Computed values

MnZr$_2$TaO$_8$ (C2/m, No. 12)
functional: r2SCAN+U
unsigned quadrupole coupling constant (QCC) of Zr: 21.7 MHz
Zr NQR frequency ν$_{NQR}$ (highest line): 5.79 MHz
principal EFG component V$_{zz}$ at the Ta site: 27.5 ×10²¹ V/m²
η of the EFG at Ta: 0.98
unsigned quadrupole coupling constant (QCC) of Ta: 2109 MHz
Ta NQR frequency ν$_{NQR}$ (highest line): 406 MHz

ScCu$_2$Ge$_2$ (I4/mmm, No. 139)
functional: DFT-r2SCAN
unsigned quadrupole coupling constant (QCC) of Cu: 1.59 MHz
Cu NQR frequency ν$_{NQR}$ (highest line): 0.795 MHz
principal EFG component V$_{zz}$ at the Ge site: 3.87 ×10²¹ V/m²
η of the EFG at Ge: 0.00
unsigned quadrupole coupling constant (QCC) of Ge: 18.3 MHz
Ge NQR frequency ν$_{NQR}$ (highest line): 3.05 MHz

Sr$_2$NiNbO$_6$ (I4/m, No. 87)
functional: r2SCAN+U
unsigned quadrupole coupling constant (QCC) of Ni: 17.7 MHz
Ni NQR frequency ν$_{NQR}$ (highest line): 8.83 MHz
principal EFG component V$_{zz}$ at the Nb site: -4.52 ×10²¹ V/m²
η of the EFG at Nb: 0.00
unsigned quadrupole coupling constant (QCC) of Nb: 35.0 MHz
Nb NQR frequency ν$_{NQR}$ (highest line): 5.83 MHz

LaNiGa$_2$Al$_4$ (P4/mmm, No. 123)
functional: DFT-r2SCAN
unsigned quadrupole coupling constant (QCC) of Ni: 0.917 MHz
Ni NQR frequency ν$_{NQR}$ (highest line): 0.459 MHz
principal EFG component V$_{zz}$ at the Ga site: 0.37 ×10²¹ V/m²
η of the EFG at Ga: 0.00
unsigned quadrupole coupling constant (QCC) of Ga: 1.54 MHz
Ga NQR frequency ν$_{NQR}$ (highest line): 0.768 MHz

ZrTi$_2$S (Pnma, No. 62)
functional: DFT-r2SCAN
unsigned quadrupole coupling constant (QCC) of Ti: 19.1 MHz
Ti NQR frequency ν$_{NQR}$ (highest line): 4.04 MHz
principal EFG component V$_{zz}$ at the S site: -0.95 ×10²¹ V/m²
η of the EFG at S: 0.60
unsigned quadrupole coupling constant (QCC) of S: 1.60 MHz
S NQR frequency ν$_{NQR}$ (highest line): 0.846 MHz

Rb2MgU2Te6 (C2/m)
functional: r2SCAN+rVV10
unsigned quadrupole coupling constant (QCC) of Mg: 0.736 MHz
Mg NQR frequency ν$_{NQR}$ (highest line): 0.197 MHz

Li$_3$Nb$_2$VO$_6$ (C2/m, No. 12)
functional: r2SCAN+U
unsigned quadrupole coupling constant (QCC) of V: 7.53 MHz
V NQR frequency ν$_{NQR}$ (highest line): 1.45 MHz

MgHfRhIn (P4mm)
functional: DFT-r2SCAN
unsigned quadrupole coupling constant (QCC) of Hf: 838 MHz
Hf NQR frequency ν$_{NQR}$ (highest line): 180 MHz
principal EFG component V$_{zz}$ at the Rh site: -0.62 ×10²¹ V/m²
η of the EFG at Rh: 0.00
principal EFG component V$_{zz}$ at the In site: -1.87 ×10²¹ V/m²
η of the EFG at In: 0.00

CrHfTaO6 (P42nm)
functional: r2SCAN+U
unsigned quadrupole coupling constant (QCC) of Hf: 1304 MHz
Hf NQR frequency ν$_{NQR}$ (highest line): 274 MHz
principal EFG component V$_{zz}$ at the Ta site: -15.2 ×10²¹ V/m²
η of the EFG at Ta: 0.72
unsigned quadrupole coupling constant (QCC) of Ta: 1168 MHz
Ta NQR frequency ν$_{NQR}$ (highest line): 236 MHz

Sc2AlSnC (P4/mmm)
functional: DFT-r2SCAN
unsigned quadrupole coupling constant (QCC) of Al: 17.5 MHz
Al NQR frequency ν$_{NQR}$ (highest line): 5.24 MHz
principal EFG component V$_{zz}$ at the Sn site: -13.5 ×10²¹ V/m²
η of the EFG at Sn: 0.00
principal EFG component V$_{zz}$ at the C site: 1.89 ×10²¹ V/m²
η of the EFG at C: 0.00

CoMn3O8 (R-3m)
functional: r2SCAN+U+rVV10
unsigned quadrupole coupling constant (QCC) of Mn: 18.3 MHz
Mn NQR frequency ν$_{NQR}$ (highest line): 5.47 MHz

Sb$_3$O$_2$S$_2$ (C2/m, No. 12)
functional: r2SCAN+rVV10
unsigned quadrupole coupling constant (QCC) of S: 10.2 MHz
S NQR frequency ν$_{NQR}$ (highest line): 5.74 MHz